formula	symmetry	case	functional	result
Nb3Au	Pm-3n	-	TM	density of states within about 0.2 eV of the Fermi energy 1.477 states/eV per atom
MnFeB2	Amm2	-	WC	density of states within about 0.2 eV of the Fermi energy 0.572 states/eV per atom; average Fermi velocity 3.089 10⁵ m/s; spin polarization near EF -20.93 %; largest on-site spin moment 1.888 μB
Ta3Nb5Pt2	Amm2	+3.6% shear strain between [010] and [100]	HISS	density of states within about 0.2 eV of the Fermi energy 0.767 states/eV per atom; elastic strain energy 3.554 meV/atom; shear stress component 1.999 GPa
RhSn2	Fm-3m	+2% biaxial strain in the (001) plane, other dimensions held	DFT (r2SCAN)	density of states within about 0.2 eV of the Fermi energy 0.384 states/eV per atom; average Fermi velocity 8.533 10⁵ m/s; elastic strain energy 12.51 meV/atom; mean in-plane stress σ∥ (positive = tensile) 4.476 GPa
HfZr2Cu	P4/mmm	-	DFT-PBEsol	density of states within about 0.2 eV of the Fermi energy 0.793 states/eV per atom; average Fermi velocity 2.930 10⁵ m/s
Rh5Ge3	Cmmm	at the lattice parameters of Rh5Sn3	N12	density of states within about 0.2 eV of the Fermi energy 0.539 states/eV per atom
RhAu2Zn3	P4/mmm	at the lattice parameters of RhNi2Zn3	DFT (LDA)	density of states within about 0.2 eV of the Fermi energy 0.287 states/eV per atom
Co2AlGe2	P-3m1	+2% biaxial strain in the (0001) plane	DFT (LDA)	density of states within about 0.2 eV of the Fermi energy 0.357 states/eV per atom; elastic strain energy 8.836 meV/atom; mean in-plane stress σ∥ (positive = tensile) 5.203 GPa
LuTaN2	P63/mmc	-	rev-vdW-DF2	density of states within about 0.2 eV of the Fermi energy 0.020 states/eV per atom
Ru3LiSi2	P4/mmm	-	DFT (r2SCAN)	density of states within about 0.2 eV of the Fermi energy 0.664 states/eV per atom; Drude plasma energy ħω_p averaged over directions 6.747 eV; bare in-plane plasma frequency ωp,ab 7.651 eV; free-carrier plasma energy in the c direction 4.413 eV; orientationally averaged ρλ figure of merit 7.137 10⁻¹⁶ Ω m²; product of resistivity and electron mean free path in the ab plane 5.868 10⁻¹⁶ Ω m²
TiCu2Ga	F-43m	-	DFT (LDA)	density of states within about 0.2 eV of the Fermi energy 0.520 states/eV per atom; average Fermi velocity 3.748 10⁵ m/s
Sb3GaN4	P3m1	-	LAK	density of states within about 0.2 eV of the Fermi energy 0.294 states/eV per atom